Computed values

PBEsol gives Si: silicon with 1 As and 1 B added, and 3 Si removed, structure f40787 a total energy change from the initial state of 0.25 eV.